DFT results

HSE06 predicts that MnCo2Pb in Fm-3m (remark: doubtful) has a polycrystalline longitudinal sound velocity of 3.513 km s⁻¹, a vt (polycrystal) of 2.056 km s⁻¹ and a Debye temperature from elastic constants of 266.4 K. PBEsol gives CsRbPb2STe2 in Cm a polycrystalline longitudinal sound velocity of 1.869 km s⁻¹, a vt (polycrystal) of 0.828 km s⁻¹ and a Debye temperature from elastic constants of 80.32 K. PBEsol gives HfCo5 in Cmmm a polycrystalline longitudinal sound velocity of 5.510 km s⁻¹, a vt (polycrystal) of 2.937 km s⁻¹ and a Debye temperature from elastic constants of 429.8 K. PBEsol gives Al2NP in Pmc21 a polycrystalline longitudinal sound velocity of 8.737 km s⁻¹, a vt (polycrystal) of 4.791 km s⁻¹ and a Debye temperature from elastic constants of 649.0 K. PBEsol gives Hf2VRu in P4/mmm (remark: not the ground state) a polycrystalline longitudinal sound velocity of 4.583 km s⁻¹, a vt (polycrystal) of 2.439 km s⁻¹ and a Debye temperature from elastic constants of 316.6 K. PBEsol gives Mg4AsPN6 in Cm a polycrystalline longitudinal sound velocity of 8.402 km s⁻¹, a vt (polycrystal) of 4.682 km s⁻¹ and a Debye temperature from elastic constants of 689.1 K. PBEsol predicts that In2Ga4AlN7 in Imm2 has a polycrystalline longitudinal sound velocity of 6.845 km s⁻¹, a vt (polycrystal) of 3.735 km s⁻¹ and a Debye temperature from elastic constants of 537.1 K. PBEsol gives HfTi3Ir4 in Imm2 a polycrystalline longitudinal sound velocity of 4.752 km s⁻¹, a vt (polycrystal) of 2.244 km s⁻¹ and a Debye temperature from elastic constants of 303.5 K. MACE-MPA-0 (machine-learned potential) gives HfCu4Zn in F-43m a polycrystalline longitudinal sound velocity of 4.540 km s⁻¹, a vt (polycrystal) of 2.350 km s⁻¹ and a Debye temperature from elastic constants of 327.9 K. PET-OMAD-S (machine-learned potential) gives Sn2Si7Ge in Cm a polycrystalline longitudinal sound velocity of 5.747 km s⁻¹, a vt (polycrystal) of 3.192 km s⁻¹ and a Debye temperature from elastic constants of 373.5 K. PBEsol gives Al4SbBi3 in P-43m a polycrystalline longitudinal sound velocity of 3.656 km s⁻¹, a vt (polycrystal) of 2.038 km s⁻¹ and a Debye temperature from elastic constants of 214.5 K. GFN1-xTB (tight binding) gives Sn6Si5Ge in Cm a polycrystalline longitudinal sound velocity of 4.324 km s⁻¹, a vt (polycrystal) of 2.080 km s⁻¹ and a Debye temperature from elastic constants of 231.5 K. PBEsol predicts that LiScAgAl in F-43m has a polycrystalline longitudinal sound velocity of 5.706 km s⁻¹, a vt (polycrystal) of 3.365 km s⁻¹ and a Debye temperature from elastic constants of 436.2 K. PBEsol predicts that V2TaWGe8 in P-1 has a polycrystalline longitudinal sound velocity of 5.856 km s⁻¹, a vt (polycrystal) of 3.643 km s⁻¹ and a Debye temperature from elastic constants of 486.3 K. PET-OMat-S (machine-learned potential) gives AgNiP in F-43m a polycrystalline longitudinal sound velocity of 4.424 km s⁻¹, a vt (polycrystal) of 1.537 km s⁻¹ and a Debye temperature from elastic constants of 209.9 K. PET-OMAD-S (machine-learned potential) predicts that Sr6SnO8 in Fm-3m has a polycrystalline longitudinal sound velocity of 5.615 km s⁻¹, a vt (polycrystal) of 3.213 km s⁻¹ and a Debye temperature from elastic constants of 413.0 K. MACE-MPA-0 (machine-learned potential) predicts that SrCaAgSb in F-43m has a polycrystalline longitudinal sound velocity of 3.286 km s⁻¹, a vt (polycrystal) of 1.764 km s⁻¹ and a Debye temperature from elastic constants of 189.7 K. LDA gives VCo3Te4 in P-43m a polycrystalline longitudinal sound velocity of 3.427 km s⁻¹, a vt (polycrystal) of 1.662 km s⁻¹ and a Debye temperature from elastic constants of 200.9 K. PBEsol predicts that SrCa3Pt6Cu2 in R3m has a polycrystalline longitudinal sound velocity of 4.172 km s⁻¹, a vt (polycrystal) of 2.177 km s⁻¹ and a Debye temperature from elastic constants of 276.7 K. PBEsol predicts that GaSb (gallium antimonide) in R-3m has a polycrystalline longitudinal sound velocity of 3.997 km s⁻¹, a vt (polycrystal) of 2.279 km s⁻¹ and a Debye temperature from elastic constants of 246.0 K. In the lab, GaSb (F-43m) shows a longitudinal speed of sound of 4.3 km/s, a transverse speed of sound of 2.52 km/s and a Debye temperature of 265 K (bulk value). PBEsol gives Al4PAsSb2 in Amm2 a polycrystalline longitudinal sound velocity of 5.412 km s⁻¹, a vt (polycrystal) of 3.026 km s⁻¹ and a Debye temperature from elastic constants of 342.2 K. PBEsol predicts that Ca4H3F5 in P-43m has a polycrystalline longitudinal sound velocity of 6.716 km s⁻¹, a vt (polycrystal) of 3.791 km s⁻¹ and a Debye temperature from elastic constants of 531.5 K. SevenNet-l3i5 (machine-learned potential) predicts that Zr3SiC in Pm-3m has a polycrystalline longitudinal sound velocity of 6.003 km s⁻¹, a vt (polycrystal) of 2.995 km s⁻¹ and a Debye temperature from elastic constants of 383.2 K. PET-OMAD-S (machine-learned potential) gives CuAl3 in Pm-3n a polycrystalline longitudinal sound velocity of 5.254 km s⁻¹, a vt (polycrystal) of 2.146 km s⁻¹ and a Debye temperature from elastic constants of 293.1 K.